When cubic TaCoIrAl (space group F-43m, no. 216) is calculated with r²SCAN, the Bader partial charge averaged over Ta sites is 1.39 e, the Bader partial charge averaged over Co sites is -0.43 e, the Bader partial charge averaged over Ir sites is -2.90 e and the Bader partial charge averaged over Al sites is 1.93 e.

When orthorhombic Sr2CuPuS5 (space group Cmc2_1, no. 36) is calculated with r²SCAN, the average volume of strontium atoms by Bader partitioning is 18.6 Å³, the average volume of copper atoms by Bader partitioning is 12.8 Å³, the average volume of plutonium atoms by Bader partitioning is 18.5 Å³ and the average volume of sulfur atoms by Bader partitioning is 28.6 Å³.